Relaxed structures from a DFT study of these cases:
- an As dangling bond (backed by one As, one Ga and one In) with O in place of the As near the interface of Al2O3 on As-terminated In0.5Ga0.5As(001)
- an As dangling bond (backed by one As, one Ga and one In) near the interface of Al2O3 on As-terminated In0.5Ga0.5As(001)

They can include metastable forms and reference structures, such as a clean host or a free molecule. Learned potentials proposed many of the starting structures, and made any amorphous part.

A periodic cell (Al58As55Ga24H3In24O82, charge -1, net moment 1 μB), relaxed in r2SCAN:
246
Lattice="11.849 0 0 0 11.7451 0 -0.5169 -0.4714 31.2563" pbc="T T T"
As 7.913 2.418 0.108
As 0.996 0.72 0.233
As 4.121 4.666 0.183
As 7.855 7.238 0.249
As 10.652 4.79 0.39
H 5.261 5.654 0.4
As 0.606 6.561 0.526
As 3.527 9.336 0.619
O 10.079 10.116 1.071
In 0.03 2.74 1.532
In 5.84 8.582 1.486
In 5.778 2.746 1.612
Ga 2.672 11.414 1.632
In 11.437 8.745 1.791
Ga 2.617 5.731 1.852
Ga 8.885 5.676 1.86
Ga 9.171 11.188 2.146
As 4.117 1.244 3.033
As 10.162 1.41 3.168
As 7.314 4.25 3.189
As 4.191 7.164 3.175
As 7.302 10.009 3.205
As 1.448 4.112 3.286
As 1.355 10.05 3.259
As 10.036 7.207 3.399
Ga 8.668 2.754 4.636
Ga 2.791 8.601 4.643
In 5.717 11.587 4.587
Ga 2.864 2.692 4.661
In 11.688 5.647 4.691
In 5.699 5.672 4.69
In 11.667 11.591 4.694
Ga 8.633 8.613 4.788
As 7.327 1.268 6.11
As 10.037 4.21 6.143
As 1.439 7.138 6.142
As 4.143 10.109 6.11
As 1.46 1.274 6.156
As 4.165 4.161 6.178
As 7.268 7.143 6.208
As 10.05 10.114 6.169
In 5.768 2.719 7.64
In 11.675 2.753 7.584
Ga 2.774 5.658 7.588
Ga 8.682 5.691 7.615
In 11.671 8.615 7.599
In 5.705 8.661 7.641
Ga 2.798 11.541 7.616
Ga 8.692 11.572 7.601
As 4.154 1.26 9.113
As 10.067 1.287 9.055
As 1.406 4.227 9.077
As 7.332 4.234 9.104
As 4.115 7.134 9.064
As 10.049 7.165 9.087
As 1.42 10.083 9.088
As 7.333 10.127 9.093
Ga 2.78 2.763 10.528
Ga 8.727 2.767 10.515
In 11.625 5.667 10.546
Ga 2.765 8.579 10.539
In 11.665 11.574 10.53
In 5.698 5.695 10.562
Ga 8.693 8.661 10.553
In 5.765 11.57 10.609
As 1.383 1.345 11.991
As 7.371 1.369 12.027
As 10.072 4.167 12.048
As 1.362 7.132 12.009
As 7.299 7.185 12.005
As 4.176 10.013 11.993
As 10.078 10.133 12.032
As 4.122 4.205 12.055
Ga 2.791 -0.189 13.302
Ga 8.653 5.673 13.397
Ga 8.767 -0.053 13.477
Ga 2.672 5.635 13.48
In -0.192 8.627 13.498
In -0.168 2.755 13.6
In 5.794 2.812 13.553
In 5.749 8.607 13.593
As 4.136 1.22 14.79
As 1.418 10.224 14.815
As 4.003 7.082 14.932
As 9.961 7.115 14.861
As 7.412 10.246 14.886
As 1.384 4.216 15.142
As 7.314 4.392 15.057
As 10.122 1.312 15.151
Ga 2.848 8.835 16.259
Ga 8.778 8.754 16.307
In 5.627 -0.226 16.368
Ga 2.779 2.493 16.415
Ga 8.691 2.904 16.468
In 11.519 5.765 16.469
In 5.52 5.701 16.579
In -0.093 11.486 16.62
As 0.749 7.951 17.495
As 6.576 7.963 17.507
H 8.415 0.311 17.755
As 2.114 0.558 17.794
As 7.309 1.35 17.78
As 4.55 3.503 17.762
As 10.634 9.436 17.924
As 4.65 9.582 17.853
As 9.97 4.516 18.237
H 1.068 7.652 18.948
Al 2.999 3.985 19.432
O 9.627 -0.226 19.74
O 1.398 4.702 19.737
O 6.87 5.928 19.821
Al -0.174 3.781 19.852
Al 6.913 7.88 19.902
O -0.003 1.994 19.96
Al 8.626 5.738 19.96
Al 1.568 1.085 20.078
Al 7.471 1.773 20.207
O 6.943 9.657 20.176
O 4.548 0.387 20.313
O 8.769 7.513 20.397
Al 10.411 1.072 20.504
O 9.143 2.358 20.517
O 3.813 5.206 20.543
Al 8.349 10.695 20.516
O 2.737 2.524 20.62
Al 4.495 2.006 20.742
O 6.101 2.827 20.7
Al 5.654 10.869 20.661
Al 5.467 5.788 20.872
O 7.156 0.197 20.978
Al 2.121 5.886 21.025
O 5.45 7.557 21.081
O 1.141 -0.081 21.29
O 2.633 7.563 21.397
O 11.138 3.919 21.57
O 8.739 4.993 21.589
O 0.38 6.44 21.584
Al 9.851 8.269 21.656
O -0.306 8.936 21.846
O 9.127 9.888 21.882
Al 9.342 3.361 22.006
Al 4.14 8.363 22.01
O 4.756 10.075 22.035
O 10.505 0.754 22.278
O 6.238 5.168 22.393
Al 1.085 7.898 22.385
Al 0.647 10.447 22.385
O 4.399 2.708 22.475
Al 6.175 3.365 22.452
O 1.975 4.805 22.481
O 7.798 2.587 22.627
Al 0.174 5.037 22.617
Al 2.702 3.246 22.752
Al 7.93 5.934 22.908
O 9.286 7.199 22.991
O 1.938 9.441 23.032
Al 9.726 10.843 23.243
Al 11.41 1.856 23.342
O 1.229 2.457 23.297
Al 4.802 11.019 23.603
O 5.887 0.801 23.711
O 10.109 3.026 23.658
O 4.099 7.761 23.708
O 11.405 10.752 23.84
O 8.472 0.04 24.014
Al 7.483 1.5 23.988
O 3.537 0.553 24.116
O 1.233 7.333 24.076
O 7.082 7.082 24.22
O 6.109 3.203 24.291
O 11.428 5.214 24.301
Al 4.629 1.99 24.417
O 8.325 4.888 24.362
O 6.148 10.085 24.418
O 9.051 9.467 24.533
O 3.209 3.343 24.596
Al 8.799 7.744 24.632
Al 2.579 8.609 24.57
Al 5.382 7.218 24.779
Al 9.96 4.307 24.896
O 3.77 10.006 24.861
O -0.031 1.419 25.016
Al 7.734 10.489 25.024
Al 6.68 4.682 25.078
Al 1.513 2.425 25.209
O 5.104 5.513 25.25
Al 0.816 6.113 25.311
Al -0.143 -0.263 25.428
Al 3.022 -0.255 25.678
O 7.901 1.701 25.767
Al 3.592 4.651 25.801
O 2.476 5.943 25.922
O 1.358 10.776 25.942
O 9.536 7.026 25.994
Al 5.326 9.887 26.03
O 4.921 2.043 26.231
O 0.961 3.737 26.212
O 2.455 1.346 26.276
O 5.319 8.123 26.298
O 2.227 8.472 26.322
O 9.862 3.474 26.442
O 10.299 0.059 26.499
Al 9.505 1.691 26.621
Al 6.551 2.379 26.703
O 6.843 4.138 26.713
O 7.13 10.249 26.657
O 0.291 6.75 26.876
O 4.431 11.179 26.879
Al 10.595 7.573 27.262
O 11.136 9.281 27.286
O 3.449 3.895 27.438
Al 1.133 9.591 27.355
Al 3.493 2.081 27.538
Al 2.137 7.01 27.482
Al 1.121 3.711 27.958
Al 5.211 7.647 28.032
Al 10.61 10.852 28.035
O 3.836 6.561 28.23
O 6.888 2.007 28.331
Al 9.703 3.732 28.314
Al 6.775 4.905 28.304
O 9.38 1.967 28.382
O 6.614 6.635 28.36
Al 7.685 10.046 28.356
O 0.463 11.169 28.375
O 8.403 8.508 28.54
O 1.839 2.166 28.601
O 11.367 4.131 28.674
O 8.479 4.949 28.727
O 1.67 5.362 28.685
O 1.779 8.485 28.663
O 4.713 9.189 28.748
Al 4.758 11.304 28.656
O 10.355 6.777 28.849
O 9.038 11.162 28.761
O 4.462 1.412 28.895
Al 3.632 4.929 28.976
O 5.404 4.174 29.113
Al 8.454 6.869 29.145
O 6.527 11.207 29.066
Al 7.968 0.854 29.242
O 2.989 11.078 29.174
Al 1.562 0.498 29.351
Al -0.084 5.745 29.387
Al 5.723 2.462 29.647
Al 3.084 9.309 29.574

A periodic cell (Al58As55Ga24H3In24O82, charge +2), relaxed in r2SCAN:
246
Lattice="11.849 0 0 0 11.7451 0 -0.5169 -0.4714 31.2563" pbc="T T T"
As 0.915 0.644 0.209
As 7.965 2.183 0.232
As 4.155 4.728 0.177
As 10.602 4.655 0.322
As 0.635 6.314 0.309
H 5.296 5.705 0.42
As 8.256 7.483 0.45
As 3.481 9.302 0.649
In 0.019 2.695 1.527
O 9.658 8.247 1.524
In 5.854 8.652 1.521
In 5.565 2.866 1.627
In 0.12 8.524 1.562
Ga 2.623 11.405 1.613
Ga 8.795 5.434 1.812
Ga 2.643 5.726 1.85
Ga 8.386 0.412 1.96
As 4.02 1.253 3.009
As 7.3 10.258 3.061
As 10.139 1.502 3.203
As 1.444 4.119 3.225
As 7.198 4.204 3.191
As 4.18 7.198 3.166
As 9.763 7.264 3.194
As 1.285 10.091 3.29
In 5.66 -0.065 4.604
In 11.757 5.75 4.575
Ga 2.813 2.723 4.682
Ga 8.638 2.83 4.68
In 5.654 5.718 4.723
Ga 2.787 8.634 4.655
Ga 8.578 8.827 4.716
In 11.523 11.601 4.709
As 9.994 4.415 6.029
As 1.378 1.302 6.101
As 7.287 1.342 6.114
As 1.406 7.21 6.121
As 7.244 7.275 6.114
As 4.096 10.179 6.086
As 4.121 4.189 6.17
As 9.985 10.154 6.202
In 11.629 2.869 7.514
Ga 8.628 -0.102 7.628
Ga 2.735 5.696 7.587
Ga 8.637 5.829 7.593
In 5.668 8.728 7.633
In 11.636 8.66 7.63
Ga 2.739 11.609 7.612
In 5.729 2.78 7.675
As 10.035 1.388 8.995
As 4.08 7.188 9.027
As 4.109 1.304 9.097
As 1.359 4.281 9.05
As 7.309 4.33 9.059
As 10.011 7.225 9.09
As 1.384 10.148 9.071
As 7.286 10.184 9.089
In 11.625 -0.087 10.511
Ga 2.741 2.812 10.522
Ga 8.694 2.845 10.496
Ga 2.734 8.632 10.532
In 5.72 -0.123 10.626
In 11.588 5.714 10.558
In 5.665 5.761 10.559
Ga 8.655 8.724 10.569
As 1.354 1.395 11.976
As 7.345 1.43 11.996
As 10.042 4.209 12.038
As 4.096 4.25 12.028
As 1.337 7.185 11.99
As 7.271 7.235 11.997
As 4.145 10.048 11.984
As 10.053 10.197 12.008
Ga 2.762 -0.149 13.295
Ga 8.626 5.717 13.398
Ga 8.736 -0.001 13.47
Ga 2.649 5.679 13.471
In -0.218 8.68 13.496
In -0.193 2.797 13.603
In 5.769 2.857 13.55
In 5.722 8.646 13.604
As 4.115 1.254 14.773
As 1.403 10.264 14.809
As 3.984 7.111 14.925
As 9.946 7.15 14.851
As 7.39 10.285 14.873
As 10.105 1.342 15.136
As 1.368 4.258 15.125
As 7.298 4.426 15.051
Ga 8.758 8.787 16.301
Ga 2.83 8.863 16.261
In 5.6 -0.196 16.364
Ga 2.764 2.531 16.404
Ga 8.682 2.931 16.465
In 11.503 5.794 16.473
In -0.109 -0.226 16.623
In 5.499 5.726 16.583
As 0.736 7.979 17.486
As 6.569 7.977 17.506
H 8.41 0.316 17.717
As 2.113 0.588 17.782
As 7.306 1.358 17.759
As 4.545 3.512 17.751
As 10.618 9.464 17.914
As 4.646 9.602 17.851
As 9.988 4.5 18.238
H 1.063 7.687 18.937
Al 3.008 3.962 19.449
O 9.605 -0.243 19.735
O 1.406 4.668 19.768
O 6.877 5.901 19.824
Al -0.162 3.745 19.867
Al 6.917 7.846 19.906
O 0.007 1.956 19.977
Al 8.634 5.71 19.965
Al 1.582 1.049 20.092
Al 7.472 1.742 20.186
O 6.937 9.619 20.188
O 4.522 0.349 20.321
O 8.776 7.486 20.396
Al 10.405 1.046 20.494
O 9.141 2.333 20.516
Al 8.336 10.666 20.516
O 3.823 5.163 20.575
Al 5.635 10.827 20.645
O 2.752 2.503 20.679
O 6.109 2.799 20.705
Al 4.514 1.964 20.761
Al 5.479 5.749 20.883
O 7.135 0.17 20.961
Al 2.13 5.842 21.065
O 5.457 7.516 21.097
O 1.17 -0.13 21.298
O 2.635 7.513 21.457
O 11.152 3.862 21.598
O 8.749 4.956 21.594
O 0.386 6.388 21.633
Al 9.857 8.245 21.653
O -0.295 8.889 21.875
O 9.138 9.87 21.881
Al 9.346 3.321 22.008
Al 4.153 8.312 22.031
O 4.75 10.032 22.04
O 10.509 0.729 22.275
O 6.252 5.131 22.413
Al 1.075 7.834 22.449
Al 0.674 10.393 22.384
O 4.436 2.641 22.507
Al 6.194 3.329 22.461
O 1.988 4.746 22.516
O 7.808 2.552 22.647
Al 0.189 4.98 22.648
Al 2.72 3.173 22.703
Al 7.94 5.898 22.91
O 9.299 7.16 22.981
O 1.931 9.379 23.085
Al 9.758 10.856 23.211
Al 11.424 1.827 23.339
O 1.261 2.388 23.31
Al 4.824 10.967 23.6
O 10.109 2.981 23.672
O 4.12 7.717 23.746
O 5.92 0.737 23.76
O 11.432 10.749 23.831
O 8.504 0.022 24.031
Al 7.502 1.475 24.014
O 3.562 0.501 24.131
O 7.111 7.055 24.242
O 1.232 7.26 24.16
O 6.134 3.153 24.324
O -0.396 5.148 24.345
Al 4.661 1.936 24.425
O 8.333 4.855 24.379
O 6.164 10.003 24.405
O 9.083 9.437 24.541
O 3.244 3.288 24.612
Al 8.829 7.718 24.61
Al 2.598 8.548 24.584
Al 5.422 7.194 24.804
Al 9.963 4.272 24.889
O 3.792 9.953 24.886
O -0.033 1.421 25.046
Al 7.75 10.45 24.987
Al 6.699 4.638 25.097
Al 1.554 2.396 25.194
O 5.137 5.486 25.274
Al -0.109 -0.28 25.409
Al 0.847 5.991 25.388
Al 3.04 -0.304 25.678
O 7.936 1.67 25.812
Al 3.634 4.604 25.79
O 2.529 5.91 25.978
O 9.6 6.981 25.954
Al 5.349 9.849 26.018
O 1.375 10.741 25.958
O 1.039 3.733 26.215
O 2.475 1.305 26.284
O 4.98 1.95 26.264
O 2.24 8.428 26.343
O 9.889 3.452 26.447
O 5.383 8.086 26.358
O 10.344 0.019 26.508
Al 9.574 1.66 26.587
O 7.147 10.266 26.635
Al 6.595 2.343 26.752
O 6.846 4.114 26.757
O 4.431 11.106 26.911
O 0.316 6.614 27.053
Al 10.594 7.568 27.229
O 11.179 9.238 27.278
O 3.562 3.833 27.438
Al 1.167 9.553 27.359
Al 3.553 2.016 27.513
Al 2.26 6.994 27.482
Al 1.171 3.633 27.963
Al 10.653 10.813 28.014
Al 5.289 7.632 28.096
Al 9.741 3.704 28.294
O 3.917 6.535 28.269
Al 7.714 10.041 28.307
O 9.427 1.926 28.372
O 6.942 2.042 28.431
Al 6.812 4.848 28.359
O 0.502 11.101 28.398
O 8.383 8.485 28.492
O 1.882 2.111 28.624
O -0.44 4.133 28.618
O 6.642 6.582 28.566
O 1.791 5.26 28.68
O 1.82 8.428 28.682
Al 4.787 11.224 28.668
O 8.519 4.911 28.765
O 10.342 6.799 28.823
O 4.756 9.164 28.832
O 9.092 11.111 28.778
O 4.482 1.341 28.909
Al 3.678 4.882 28.943
Al 0.013 5.824 29.032
Al 8.498 6.862 29.144
O 6.58 11.21 29.054
Al 8.057 0.826 29.2
O 5.462 4.105 29.219
O 3.017 11.036 29.232
Al 1.585 0.444 29.349
Al 3.098 9.271 29.603
Al 5.694 2.367 29.673

A periodic cell (Al58As55Ga24H3In24O82), relaxed in r2SCAN:
246
Lattice="11.849 0 0 0 11.7451 0 -0.5169 -0.4714 31.2563" pbc="T T T"
As 0.913 0.74 0.193
As 4.07 4.701 0.182
As 7.957 1.803 0.347
As 8.28 8.015 0.344
As 10.575 4.819 0.386
H 5.175 5.719 0.431
As 0.546 6.55 0.481
As 3.454 9.33 0.635
O 9.39 9.472 0.909
In 11.724 2.72 1.555
In 5.709 2.866 1.6
In 5.778 8.699 1.556
Ga 2.6 11.442 1.59
Ga 8.636 11.254 1.682
Ga 8.943 5.962 1.833
In 11.348 8.698 1.774
Ga 2.53 5.725 1.873
As 10.031 1.225 3.012
As 4.073 1.278 2.976
As 7.341 4.372 3.043
As 4.136 7.148 3.146
As 1.265 10.073 3.199
As 1.369 4.083 3.261
As 7.212 10.058 3.277
As 10.073 7.255 3.524
Ga 8.642 2.739 4.476
Ga 2.813 2.695 4.639
In 5.673 5.662 4.648
Ga 2.718 8.595 4.598
In 5.621 11.652 4.611
In 11.69 5.609 4.748
In 11.561 11.582 4.651
Ga 8.6 8.674 4.819
As 1.392 1.263 6.098
As 7.292 1.329 6.053
As 4.131 4.165 6.139
As 9.971 4.165 6.082
As 1.414 7.153 6.144
As 4.062 10.112 6.072
As 7.222 7.152 6.171
As 10.008 10.142 6.195
In 5.732 2.737 7.624
In 11.632 2.748 7.555
Ga 2.76 5.668 7.577
Ga 8.634 5.68 7.574
In 11.633 8.623 7.608
In 5.651 8.671 7.609
Ga 2.73 11.548 7.589
Ga 8.637 11.622 7.583
As 10.03 1.302 9.044
As 1.371 4.232 9.038
As 4.112 1.261 9.073
As 7.295 4.245 9.087
As 4.089 7.143 9.053
As 10.005 7.149 9.053
As 1.381 10.094 9.081
As 7.286 10.145 9.052
Ga 2.747 2.77 10.501
Ga 8.696 2.783 10.506
In 11.597 5.67 10.527
Ga 2.735 8.588 10.53
Ga 8.654 8.668 10.52
In 11.627 11.585 10.527
In 5.673 5.709 10.56
In 5.724 11.579 10.588
As 1.359 1.354 11.973
As 7.34 1.374 12.003
As 4.094 4.207 12.033
As 10.049 4.175 12.032
As 1.333 7.138 11.991
As 7.277 7.198 11.991
As 4.149 10.02 11.978
As 10.044 10.129 12.009
Ga 2.769 -0.178 13.291
Ga 8.637 5.685 13.387
Ga 8.738 -0.05 13.459
In 5.772 2.818 13.542
Ga 2.651 5.642 13.468
In -0.217 8.634 13.49
In -0.186 2.766 13.591
In 5.727 8.618 13.585
As 4.118 1.226 14.78
As 1.4 10.232 14.803
As 3.986 7.087 14.92
As 9.945 7.116 14.856
As 7.392 10.253 14.877
As 7.3 4.398 15.043
As 10.107 1.313 15.13
As 1.369 4.225 15.131
Ga 2.834 8.843 16.253
Ga 8.759 8.758 16.298
In 5.61 -0.219 16.366
Ga 2.771 2.504 16.409
Ga 8.682 2.906 16.455
In 11.508 5.771 16.471
In -0.104 -0.247 16.614
In 5.508 5.709 16.571
As 0.735 7.962 17.487
As 6.568 7.963 17.509
H 8.414 0.309 17.739
As 4.552 3.506 17.75
As 2.109 0.568 17.787
As 7.309 1.35 17.773
As 10.615 9.447 17.91
As 4.643 9.584 17.852
As 9.986 4.51 18.251
H 1.054 7.668 18.94
Al 3.023 3.978 19.444
O 9.64 -0.207 19.744
O 1.424 4.696 19.76
O 6.898 5.922 19.831
Al -0.151 3.783 19.87
Al 6.937 7.873 19.905
O 0.018 1.998 19.972
Al 8.652 5.734 19.981
Al 1.589 1.087 20.083
Al 7.487 1.77 20.2
O 6.964 9.652 20.171
O 4.563 0.385 20.316
O 8.792 7.514 20.401
Al 10.426 1.088 20.509
O 9.151 2.366 20.535
Al 8.366 10.697 20.511
O 2.768 2.519 20.64
O 3.844 5.192 20.557
Al 5.669 10.861 20.649
O 6.125 2.825 20.718
Al 4.522 1.998 20.764
Al 5.496 5.779 20.883
O 7.168 0.195 20.974
Al 2.156 5.872 21.047
O 5.48 7.549 21.091
O 1.163 -0.081 21.294
O 2.664 7.549 21.417
O 11.167 3.899 21.601
O 8.761 4.989 21.615
O 0.414 6.423 21.607
Al 9.871 8.276 21.659
O -0.278 8.928 21.848
O 9.156 9.904 21.882
Al 9.359 3.355 22.033
Al 4.173 8.352 22.02
O 4.773 10.07 22.029
O 10.522 0.781 22.29
O 6.258 5.163 22.413
Al 1.11 7.888 22.392
Al 0.68 10.438 22.38
O 4.437 2.688 22.504
Al 6.203 3.362 22.473
O 2.015 4.795 22.509
Al 0.211 5.021 22.638
O 7.821 2.588 22.668
Al 2.743 3.234 22.773
Al 7.944 5.93 22.932
O 9.314 7.193 22.986
O 1.969 9.434 23.035
Al 9.762 10.891 23.221
O 1.268 2.453 23.326
Al 11.437 1.879 23.356
Al 4.831 11.009 23.595
O 10.128 3.039 23.696
O 4.137 7.749 23.727
O 5.927 0.778 23.769
O 11.436 10.763 23.827
O 8.51 0.067 24.034
Al 7.504 1.523 24.045
O 3.57 0.547 24.13
O 1.263 7.337 24.093
O 7.121 7.103 24.227
O 6.139 3.186 24.329
O -0.373 5.203 24.327
O 8.334 4.888 24.403
O 6.173 10.035 24.38
Al 4.673 1.97 24.459
O 9.091 9.473 24.527
O 3.258 3.325 24.632
Al 8.842 7.751 24.619
Al 2.616 8.601 24.565
Al 5.43 7.218 24.797
Al 9.985 4.337 24.924
O 3.806 9.996 24.857
O -0.008 1.423 25.032
Al 7.754 10.482 24.969
Al 6.709 4.648 25.139
Al 1.551 2.409 25.229
O 5.151 5.513 25.285
Al 0.845 6.124 25.325
Al -0.11 -0.267 25.415
Al 3.054 -0.273 25.68
O 7.924 1.706 25.844
Al 3.636 4.645 25.82
O 2.503 5.923 25.942
O 9.614 6.985 25.941
O 1.39 10.76 25.927
Al 5.363 9.875 26.004
O 2.494 1.325 26.297
O 4.984 2 26.286
O 1.009 3.703 26.255
O 5.382 8.115 26.34
O 2.28 8.46 26.324
O 10.344 0.066 26.507
O 9.886 3.495 26.474
Al 9.562 1.701 26.626
O 7.153 10.289 26.604
Al 6.59 2.361 26.822
O 6.843 4.133 26.798
O 0.327 6.742 26.909
O 4.447 11.131 26.889
Al 10.608 7.588 27.235
O 11.184 9.281 27.251
Al 1.175 9.575 27.336
Al 3.534 2.062 27.549
O 3.55 3.883 27.462
Al 2.184 7.003 27.479
Al 1.134 3.683 27.991
Al 10.664 10.84 28.012
Al 5.246 7.652 28.08
O 3.88 6.547 28.249
Al 9.723 3.742 28.34
O 8.483 8.493 28.323
Al 7.746 10.045 28.265
O 9.415 1.961 28.399
Al 6.795 4.897 28.398
O 0.513 11.147 28.364
O 6.943 2.057 28.492
O 6.628 6.638 28.546
O 1.886 2.159 28.629
O -0.46 4.138 28.699
O 1.716 5.336 28.692
O 1.804 8.466 28.661
Al 4.786 11.235 28.655
O 8.506 4.971 28.786
O 10.389 6.8 28.831
O 4.729 9.187 28.803
O 9.098 11.128 28.762
O 4.489 1.358 28.905
Al 3.655 4.916 28.986
O 6.583 11.19 29.003
Al 8.518 6.933 29.132
Al 8.048 0.821 29.243
O 3.01 11.064 29.202
Al 1.584 0.481 29.349
O 5.462 4.125 29.252
Al -0.039 5.779 29.324
Al 3.08 9.299 29.595
Al 5.684 2.37 29.741

A periodic cell (Al58As55Ga24H3In24O82, charge +1, net moment 1 μB), relaxed in r2SCAN:
246
Lattice="11.849 0 0 0 11.7451 0 -0.5169 -0.4714 31.2563" pbc="T T T"
As 0.922 0.717 0.234
As 7.958 2.13 0.239
As 4.097 4.747 0.195
As 8.406 7.75 0.256
As 10.627 4.808 0.375
H 5.207 5.772 0.386
As 0.599 6.535 0.418
O 9.563 9.061 0.632
As 3.728 9.529 0.767
In 6.163 8.864 1.294
In 0.017 2.804 1.534
In 5.643 2.996 1.657
In 11.346 8.623 1.698
Ga 2.578 11.548 1.744
Ga 2.54 5.792 1.837
Ga 8.978 5.862 1.874
Ga 8.444 0.363 1.97
As 4.091 1.353 3.043
As 4.075 7.413 2.952
As 7.315 4.443 3.103
As 10.141 1.575 3.188
As 1.18 10.1 3.174
As 7.386 10.252 3.155
As 1.425 4.183 3.281
As 10.078 7.265 3.512
In 5.672 -0.066 4.607
Ga 8.639 2.94 4.646
In 5.66 5.896 4.57
Ga 2.681 8.704 4.59
In 11.571 -0.07 4.672
Ga 2.841 2.803 4.685
In 11.712 5.685 4.769
Ga 8.698 8.798 4.786
As 1.413 1.354 6.105
As 7.296 1.401 6.072
As 4.169 4.335 6.096
As 1.433 7.238 6.148
As 7.242 7.314 6.121
As 4.07 10.185 6.057
As 10.006 4.309 6.179
As 10.042 10.243 6.217
Ga 2.759 -0.103 7.593
Ga 8.644 -0.039 7.612
In 11.654 2.816 7.6
In 5.744 2.864 7.607
Ga 2.779 5.764 7.591
Ga 8.633 5.826 7.596
In 11.664 8.709 7.626
In 5.659 8.764 7.618
As 1.393 4.319 9.044
As 4.132 1.372 9.055
As 10.042 1.371 9.065
As 7.309 4.348 9.082
As 4.112 7.225 9.06
As 10.017 7.261 9.069
As 1.413 10.184 9.082
As 7.293 10.227 9.064
In 11.643 -0.097 10.546
Ga 2.76 2.849 10.513
Ga 8.704 2.866 10.512
In 11.601 5.749 10.531
Ga 2.752 8.665 10.539
Ga 8.662 8.756 10.547
In 5.731 -0.07 10.588
In 5.68 5.782 10.578
As 1.375 1.423 11.976
As 7.352 1.449 12.007
As 10.061 4.246 12.034
As 4.107 4.272 12.044
As 1.345 7.21 11.988
As 7.292 7.264 11.999
As 4.168 10.096 11.973
As 10.06 10.197 12.029
Ga 2.777 -0.122 13.294
Ga 8.643 5.743 13.4
Ga 8.745 0.013 13.472
Ga 2.654 5.705 13.47
In -0.208 8.684 13.508
In -0.181 2.824 13.594
In 5.778 2.874 13.556
In 5.736 8.68 13.588
As 4.127 1.27 14.782
As 1.419 10.278 14.806
As 3.997 7.141 14.917
As 9.958 7.161 14.872
As 7.402 10.3 14.882
As 10.118 1.363 15.13
As 1.378 4.278 15.129
As 7.311 4.444 15.051
Ga 8.769 8.803 16.31
Ga 2.842 8.88 16.266
In 5.611 -0.182 16.37
Ga 2.775 2.551 16.402
Ga 8.692 2.945 16.462
In 11.515 5.802 16.487
In -0.096 -0.211 16.61
In 5.504 5.743 16.57
As 0.749 7.994 17.491
As 6.58 7.982 17.512
H 8.422 0.329 17.718
As 4.557 3.531 17.744
As 2.118 0.606 17.778
As 7.318 1.371 17.759
As 10.633 9.484 17.917
As 4.666 9.613 17.864
As 9.994 4.498 18.244
H 1.078 7.711 18.944
Al 3.013 3.938 19.447
O 9.598 -0.259 19.746
O 1.41 4.647 19.766
O 6.881 5.879 19.825
Al -0.163 3.729 19.865
Al 6.92 7.824 19.91
O -0.001 1.941 19.977
Al 8.637 5.69 19.974
Al 1.579 1.04 20.087
Al 7.467 1.728 20.189
O 6.939 9.594 20.198
O 4.508 0.329 20.327
O 8.781 7.466 20.397
Al 10.402 1.031 20.502
O 9.136 2.316 20.526
Al 8.33 10.649 20.524
O 3.825 5.139 20.578
Al 5.623 10.8 20.626
O 2.751 2.484 20.671
O 6.096 2.775 20.715
Al 4.503 1.938 20.782
O 7.123 0.151 20.948
Al 5.481 5.724 20.883
Al 2.135 5.817 21.061
O 5.459 7.491 21.096
O 1.157 -0.142 21.287
O 2.64 7.494 21.434
O 11.147 3.848 21.594
O 8.741 4.936 21.605
O 0.393 6.369 21.623
Al 9.856 8.223 21.657
O -0.294 8.873 21.855
O 9.136 9.848 21.884
Al 9.342 3.304 22.02
Al 4.153 8.29 22.027
O 4.746 10.008 22.029
O 10.505 0.71 22.283
O 6.244 5.105 22.415
Al 1.087 7.83 22.414
Al 0.672 10.38 22.377
O 4.422 2.619 22.517
Al 6.186 3.305 22.47
O 1.988 4.73 22.518
Al 0.188 4.961 22.639
O 7.803 2.529 22.654
Al 2.714 3.159 22.736
Al 7.929 5.874 22.925
O 9.296 7.137 22.984
O 1.946 9.373 23.058
Al 9.755 10.833 23.213
O 1.249 2.372 23.319
Al 11.416 1.808 23.35
Al 4.814 10.941 23.59
O 10.11 2.973 23.681
O 4.116 7.689 23.737
O 5.908 0.71 23.753
O 11.427 10.706 23.827
O 8.492 -0.007 24.021
Al 7.49 1.448 24.017
O 3.55 0.47 24.133
O 1.239 7.277 24.122
O 7.107 7.038 24.235
O 6.123 3.116 24.326
O -0.39 5.134 24.332
Al 4.648 1.901 24.435
O 8.319 4.825 24.393
O 6.155 9.975 24.392
O 9.078 9.408 24.548
O 3.234 3.252 24.625
Al 8.829 7.688 24.619
Al 2.596 8.535 24.583
Al 5.415 7.158 24.797
Al 9.965 4.267 24.908
O 3.789 9.929 24.874
O -0.039 1.364 25.037
Al 7.739 10.42 24.978
Al 6.691 4.588 25.12
Al 1.537 2.345 25.214
O 5.134 5.45 25.281
Al 0.83 6.039 25.337
Al -0.12 -0.333 25.414
Al 3.032 -0.344 25.685
O 7.924 1.627 25.814
Al 3.621 4.571 25.802
O 2.495 5.856 25.947
O 9.613 6.915 25.934
Al 5.342 9.818 26.01
O 1.368 10.69 25.956
O 0.999 3.638 26.249
O 2.466 1.253 26.293
O 4.963 1.899 26.269
O 5.362 8.058 26.343
O 2.266 8.393 26.356
O 10.341 -0.018 26.518
O 9.876 3.415 26.455
Al 9.559 1.62 26.599
O 7.127 10.253 26.621
Al 6.577 2.275 26.768
O 6.823 4.043 26.77
O 0.323 6.65 26.944
O 4.406 11.041 26.93
Al 10.6 7.514 27.228
O 11.179 9.2 27.282
O 3.547 3.798 27.444
Al 1.165 9.502 27.368
Al 3.528 1.978 27.53
Al 2.183 6.925 27.48
Al 1.122 3.59 27.984
Al 10.654 10.765 28.026
Al 5.237 7.567 28.067
Al 9.713 3.66 28.302
O 3.865 6.473 28.253
O 8.429 8.41 28.32
Al 7.724 9.971 28.279
O 9.399 1.881 28.378
O 6.915 1.951 28.438
Al 6.775 4.796 28.364
O 0.504 11.062 28.413
O 6.61 6.532 28.484
O 1.88 2.074 28.632
O -0.474 4.056 28.683
O 1.721 5.229 28.69
O 1.798 8.376 28.706
Al 4.769 11.155 28.688
O 8.484 4.862 28.755
O 10.35 6.707 28.803
O 4.72 9.078 28.85
O 9.082 11.053 28.774
O 4.46 1.277 28.916
Al 3.637 4.833 28.96
Al 8.483 6.817 29.065
O 6.567 11.107 29.059
Al 8.037 0.753 29.219
O 5.44 4.04 29.231
Al -0.05 5.711 29.263
O 3.007 10.961 29.283
Al 1.586 0.407 29.374
Al 3.078 9.188 29.626
Al 5.678 2.3 29.69
